We ran r²SCAN on PbZrO3 in Pbam and found that its electron effective mass is 0.40 mₑ.
We ran r²SCAN+U on MgCrMoO4 in Imma and found that its mass density is 4.99 g/cc and its ΔE vs. competing phases is 12 meV/atom.